First-principles data

Al6Te7Se [Pm], 2 GPa by r²SCAN+D3(BJ) (remark: doubtful: the average over energy may be far from the value at the Fermi level itself, and can even change the other way) => DOS near EF (about ±0.4 eV) 0.187 states/eV per atom
Pb5Si10C [P3m1] by GGA-PBEsol => DOS near EF (about ±0.4 eV) 0.320 states/eV per atom
Ni10Pd4CoFe [C2/m] by GGA-PBEsol => DOS near EF (about ±0.4 eV) 1.279 states/eV per atom, electron spin polarization in an energy window around EF -52.01 %, maximum local spin moment 2.728 μ_B
Au7PdCu [P-31c] by GGA-PBEsol => DOS near EF (about ±0.4 eV) 0.337 states/eV per atom